First-principles data

With GGA-PBE, we obtain for WTiCGe [R3m] a formation energy from the elements of -0.37 eV atom⁻¹. Calculations on Sr2ZrRuO6 [I4/m] with r²SCAN (remark: doubtful: it includes the strain energy of another functional's geometry) yield a formation energy from the elements of -2.82 eV atom⁻¹. With GGA-PBE, we obtain for PdGa<sub>2</sub> [I4/mcm] a formation energy from the elements of -0.44 eV atom⁻¹. With PW91, we obtain for MnPdCoPt5 [Pmm2] a formation energy from the elements of -0.18 eV atom⁻¹. Calculations on NiCoPtSi₆ [No. 44] with MACE-MPA-0 (machine-learned potential) yield a formation energy from the elements of -0.42 eV atom⁻¹. With GGA-PBEsol, we obtain for AgPd<sub>2</sub>Sn [Pmm2] a formation energy from the elements of -0.35 eV atom⁻¹. Calculations on LaBiAl<sub>2</sub>O<sub>6</sub> [P4<sub>2</sub>/mcm] with revTPSS (remark: doubtful: it includes the strain energy of another functional's geometry) yield a formation energy from the elements of -2.78 eV atom⁻¹. With LDA, we obtain for Au<sub>3</sub>SnSb [P2/m] a formation energy from the elements of 0.06 eV atom⁻¹. Calculations on Sc<sub>2</sub>GaN<sub>3</sub> [P-3m1] with SevenNet-0 (machine-learned potential) yield a formation energy from the elements of -1.33 eV atom⁻¹. Calculations on ordered Sc<sub>0.5</sub>Ga<sub>0.5</sub>N [R-3m] with LDA yield a formation energy from the elements of -1.31 eV atom⁻¹. Calculations on yttrium orthoaluminate [R-3c] with SevenNet-l3i5 (machine-learned potential) yield a formation energy from the elements of -3.28 eV atom⁻¹. Experiment gives YAlO3 (perovskite, Pnma) a formation enthalpy of -1813.4 kJ/mol (298 K). With GGA-PBE, we obtain for ordered Si<sub>0.25</sub>Ge<sub>0.75</sub> [R3m] a formation energy from the elements of 0.02 eV atom⁻¹. Calculations on LuAlO3 [R-3] with WC (remark: doubtful: it includes the strain energy of another functional's geometry) yield a formation energy from the elements of -3.32 eV atom⁻¹. With GGA-PBE, we obtain for Mn<sub>3</sub>WO<sub>6</sub> [R3] (remark: doubtful: it includes the strain energy of another functional's geometry) a formation energy from the elements of -1.88 eV atom⁻¹. Calculations on InAgSi2O6 [I-42m] with GGA-PBE yield a formation energy from the elements of -1.65 eV atom⁻¹. Calculations on ordered In<sub>0.5</sub>Ga<sub>0.5</sub>P [R-3m] with GGA-PBEsol yield a formation energy from the elements of -0.04 eV atom⁻¹. With optB88-vdW, we obtain for TiMoS<sub>4</sub> [P-6m2] (remark: doubtful: it includes the strain energy of another functional's geometry) a formation energy from the elements of -1.39 eV atom⁻¹. With PET-OMAD-S (machine-learned potential), we obtain for In<sub>5</sub>GaAs<sub>6</sub> [P31m] a formation energy from the elements of -0.21 eV atom⁻¹. With GGA-PBE, we obtain for ordered HfSn<sub>0.5</sub>Si<sub>0.5</sub>O<sub>4</sub> [I-4m2] (remark: doubtful: it includes the strain energy of another functional's geometry) a formation energy from the elements of -2.74 eV atom⁻¹. Calculations on SZO [Cmcm] with GGA-PBEsol yield a formation energy from the elements of -3.39 eV atom⁻¹. Experimentally, SrZrO3 (Pnma) has a formation enthalpy of -422.6 kcal/mol (298 K). Calculations on ZnHgSeTe [Pmm2] with PET-OMat-S (machine-learned potential) yield a formation energy from the elements of -0.36 eV atom⁻¹. With GGA-PBEsol, we obtain for Mn3Fe3Ga2 [Amm2] a formation energy from the elements of -0.06 eV atom⁻¹. Calculations on NaLaHf<sub>2</sub>O<sub>6</sub> [P4/mmm] with SevenNet-l3i5 (machine-learned potential) yield a formation energy from the elements of -3.26 eV atom⁻¹. With PW91, we obtain for ordered Al<sub>0.5</sub>Ga<sub>0.5</sub>N [P3m1] a formation energy from the elements of -0.92 eV atom⁻¹.